{"formula": "omega-titanium", "case": "(11-20) plane strained biaxially by -1.6%", "xc": "GGA-PBE", "remark": "without LO-TO splitting", "highest zone-center phonon [cm⁻¹]": 221}
{"formula": "HfS4Ti", "sg": "P-4m2", "xc": "GGA-PBEsol", "remark": "doubtful: the gap is so narrow that the bands may be inverted", "electron effective mass [electron masses]": 0.09}
{"formula": "FeMnNi5Pd", "sg": "P4/mmm", "case": "ε_biax = -2.25% in the (001) plane, all other strains zero", "xc": "PET-OMat-S (machine-learned potential)", "energy relative to the unstrained cell [meV/atom]": 11.95, "mean in-plane stress, positive in tension [GPa]": -8.745}
{"formula": "Ag5Ni4Sn3", "sg": "P3m1", "xc": "MACE-MPA-0 (machine-learned potential)", "volume [Å³ per atom]": 16.5}
{"formula": "2H-WTe2", "sg": "P63/mmc", "xc": "DFT-LDA", "volume [Å³ per atom]": 24.2}
{"formula": "PdNiSi2", "sg": "Pmm2", "case": "-2.25% uniaxial strain along [001], other dimensions held", "xc": "PET-OMat-S (machine-learned potential)", "remark": "doubtful", "energy relative to the unstrained cell [meV/atom]": 6.628, "uniaxial stress, positive in tension [GPa]": -7.780}
{"formula": "GeO10Zr4", "sg": "I4/mmm", "xc": "GGA-PBEsol", "volume [Å³ per atom]": 10.6}
{"formula": "CaI3Rb", "sg": "Pnma", "xc": "GGA-PBEsol", "calculated band gap [eV]": 3.36}
{"formula": "Cu2HgSiTe4", "sg": "I-4", "xc": "GGA-PBE", "density [g/cm³]": 6.202, "mean distance to the nearest neighbour [Å]": 2.625, "lattice constant a [Å]": 6.141, "lattice constant c [Å]": 12.30, "mean distance from the Te site to its 4 nearest neighbours [Å]": 2.665, "experiment": "Cu2HgSiTe4 (tetragonal, I-42m): density = 6.5416 g/cm³ (calculated from X-ray cell)"}
{"formula": "FeMn2Ni3", "sg": "Pmmm", "xc": "GGA-PBEsol", "formation energy [eV per atom]": 0.05}
{"formula": "PtSSe3Sn", "sg": "P3m1", "xc": "rev-vdW-DF2", "formation energy [eV per atom]": -0.37}
{"formula": "Co3Fe5Pt2", "sg": "P4/mmm", "xc": "MACE-MPA-0 (machine-learned potential)", "elastic constant C44 [GPa]": 119.7}
{"formula": "AsIn2P", "sg": "P3m1", "xc": "HSE03", "calculated band gap [eV]": 0.83}
{"formula": "dimolybdenum phosphide (Mo2P)", "sg": "I41/amd", "xc": "GGA-PBE", "volume [Å³ per atom]": 15.6}
{"formula": "zirconium mononitride (ZrN)", "sg": "P63/mmc", "xc": "r²SCAN", "remark": "doubtful", "mean Fermi velocity [10⁵ m/s]": 4.736}
{"formula": "HfTiSi2O8", "sg": "Immm", "xc": "GGA-PBE", "density [g/cm³]": 5.741, "mean distance to the nearest neighbour [Å]": 1.853, "lattice constant a [Å]": 5.772, "lattice constant b [Å]": 6.337, "lattice constant c [Å]": 6.492, "mean distance from the Si site to its 6 nearest neighbours [Å]": 1.838}